Computed values

(11-20) GeSi5 surface (space group #156), H-terminated 7.8 Å slab by PET-OMAD-S (machine-learned potential) => surface formation energy with respect to the bulk and H2 molecules 0.164 J/m²
cadmium antimonide (CdSb) (space group #61), (010) surface plane, t_film = 4.1 Å by LDA => ionization potential 4.61 eV
K3P (space group P63/mmc), (0001) surface, 19.4 Å film by RPBE (remark: doubtful: it includes the strain energy of another functional's geometry) => γ_surf 0.07 J/m²
(100) ordered Hf0.5Zr0.5O2 surface (space group #59), t_film = 5.4 Å by GGA-PBEsol => γ_surf 1.83 J/m²